Calculated properties

1. Pt5Rh [P-62m, hexagonal]: SCAN+rVV10 (remark: doubtful) density of states N(E) averaged over approximately EF ± 0.2 eV 1.644 states/eV per atom
2. NiSn [P2_13, cubic]: DFT (PBEsol) density of states N(E) averaged over approximately EF ± 0.2 eV 0.434 states/eV per atom